Simulation summary

[r2SCAN+rVV10] Sn1 Zr2 (I4/mmm, No. 139): formation energy = -0.50 eV per atom
[GGA-PBEsol] Ru1 Y1 (P6_3/mmc, No. 194): formation energy = -0.19 eV per atom
[vdW-DF-C09] Al5 As4 N1 (Imm2, No. 44): formation energy = -0.57 eV per atom
[PBEsol+D3] Mg7 Sn1 (Fm-3m, No. 225): formation energy = -0.08 eV per atom
[PET-OMat-S (machine-learned potential)] Ag2 S1 Se2 Sn1 (Cmc2_1, No. 36): formation energy = -0.24 eV per atom
[DFT-LDA] K1 P1 S3 (Immm, No. 71): formation energy = -0.76 eV per atom
[r2SCAN meta-GGA] SrNiF6 (R-3m): formation energy = -2.75 eV per atom
[DFT-LDA] Al1 Sr2 Zn3 (Cm, No. 8): formation energy = -0.25 eV per atom